First-principles data

* tungsten trisulfide [Pmma]: AM05 (remark: doubtful: it includes the strain energy of another functional's geometry) formation energy -0.02 eV per atom
* Ag$_{2}$CaSnS$_{4}$ [I$\bar{4}$2m]: r²SCAN formation energy -0.81 eV per atom
* BaSrZn2SiGa [P3m1]: r²SCAN+SOC formation energy -0.43 eV per atom
* TiAg2Al3 [Pm]: optPBE-vdW formation energy -0.15 eV per atom
* SrCaNI [P$\bar{3}$m1]: HSE06 (remark: doubtful: it includes the strain energy of another functional's geometry) formation energy -1.20 eV per atom
* nickel digermanide [Fm$\bar{3}$m]: RPA@r²SCAN formation energy -0.07 eV per atom
* TaGa2F8 [C2/m]: r²SCAN (remark: doubtful: it includes the strain energy of another functional's geometry) formation energy -2.75 eV per atom
* HfAuCuAl [F$\bar{4}$3m]: HSE06 formation energy -0.42 eV per atom
* RbSrSb [P4/nmm]: r²SCAN formation energy -0.96 eV per atom
* BaLa$_{2}$SnO$_{6}$ [R3]: SCAN+rVV10 formation energy -3.06 eV per atom
* lithium aluminum disulfide [P$\bar{3}$m1]: HSE06 (remark: doubtful: it includes the strain energy of another functional's geometry) formation energy -1.34 eV per atom
* RuPt3 [Pm-3m]: r²SCAN+rVV10 formation energy 0.07 eV per atom
* TiRhCu [C2/c]: PBEsol formation energy -0.47 eV per atom
* hafnium tritelluride [P2$_{1}$/m]: BEEF-vdW formation energy -0.58 eV per atom
* MgCdSi$_{2}$S$_{6}$ [R3]: r²SCAN formation energy -0.80 eV per atom
* In$_{4}$AsBi$_{3}$ [P$\bar{4}$3m]: r²SCAN formation energy -0.13 eV per atom
* Nb$_{2}$VAu [Ama2]: SevenNet-0 (machine-learned potential) formation energy -0.02 eV per atom
* Mg$_{2}$Al$_{3}$InSe$_{8}$ [R$\bar{3}$m]: PBEsol formation energy -0.88 eV per atom
* KSbSe$_{2}$ [C2/c]: AM05 (remark: doubtful: it includes the strain energy of another functional's geometry) formation energy -0.69 eV per atom
* gallium niobate [I$\bar{4}$]: LDA formation energy -2.49 eV per atom
* BaSrGe4As4 [P2/m]: rVV10 formation energy -0.44 eV per atom
* Cs$_{4}$K$_{2}$Rb$_{2}$SeS$_{3}$ [Fmm2]: r²SCAN formation energy -1.23 eV per atom
* In$_{2}$GaAlTe$_{4}$ [C2]: PET-MAD-S 1.6 (machine-learned potential) formation energy -0.38 eV per atom
* Ba2HgGe [Fm-3m]: LDA formation energy -0.59 eV per atom